Calculated properties

MgMoN2 (space group P6_3/mmc, no. 194), substitutional strontium impurity at the molybdenum site (Sr_Mo), site fraction 1/8 by GGA-PBEsol (remark: doubtful) → net magnetic moment of the simulation cell (spin only) 1.363 Bohr magnetons, maximum site-projected spin moment 0.197 Bohr magnetons
MgPt3O6 (space group Cmmm, no. 65), substitutional scandium impurity at the magnesium site (Sc_Mg), site fraction 1/4 by r²SCAN → substitutional energy -1.91 eV
AgCuIn2S4 (space group I-42m, no. 121), (100) slab, 14.1 Å thick by GGA-PBEsol → ionisation energy 5.88 eV
Sr2ScNbO6 (space group P2_1/c, no. 14), (010) slab, 5.7 Å thick by HSE03 → calculated VBM–CBM gap 4.28 eV
La2Zn4Ga3Sn (space group C222, no. 21), substitutional zirconium impurity at the lanthanum site (Zr_La), site fraction 1/6 by SOGGA → density of electronic states g(E) within roughly 0.4 eV on either side of the Fermi level 0.286 states/eV per atom
Ta5Mo4 (space group I4/mmm, no. 139), (101) slab, 12.1 Å thick by HSE12 (remark: doubtful: it includes the strain energy of another functional's geometry) → surface energy γ 3.35 J/m^2
TaNbW2S8 (space group P-6m2, no. 187) by PBEsol+DMFT → largest paramagnetic-state d-shell local moment at long times 0.216 Bohr magnetons, largest instantaneous d-shell magnetic moment 1.690 Bohr magnetons
Sr3Pd8Au (space group C2/m, no. 12), neutral strontium vacancy (V_Sr) (20-fold site), 36-atom cell, μ_i = μ_i(pure element) by HSE (remark: doubtful: it includes the strain energy of another functional's geometry) → formation energy E_f 4.47 eV
Ba3CuIn (space group C2/m, no. 12), (110) slab, 8.4 Å thick by r²SCAN+SOC → density of electronic states g(E) within roughly 0.2 eV on either side of the Fermi level 0.993 states/eV per atom
MgLa2Co2 (space group Immm, no. 71) by HSE → density of electronic states g(E) within roughly 0.2 eV on either side of the Fermi level 0.372 states/eV per atom
BaLa2Pt (space group R-3m, no. 166), (11-20) slab, 10.6 Å thick by GGA-PBEsol → surface energy γ 0.76 J/m^2
M-type LuTaO4 (space group C2/c), Ir substituting for Lu, 1 in 4 by r²SCAN+D3(BJ)-ATM → substitutional energy 10.65 eV
Y8Ge5Te (space group I-4), neutral C interstitial, 28-atom cell by GGA-PBEsol → density of electronic states g(E) within roughly 0.4 eV on either side of the Fermi level 0.522 states/eV per atom
BeCdSe2 (space group Pmn2_1, no. 31), substitutional magnesium impurity at the beryllium site (Mg_Be), site fraction 1/8 by DD-r²SCANH → calculated largest E_g near the Fermi energy 2.825 eV, calculated highest occupied to lowest unoccupied eigenvalue gap 2.825 eV
yttrium iodide, substitutional lanthanum impurity at the yttrium site (La_Y) in a sheet, site fraction 1/8 by r²SCAN → substitutional energy -0.35 eV
MgZnV2O6 (space group Amm2) by r²SCAN → magnetic moment 0.20 μ_B/atom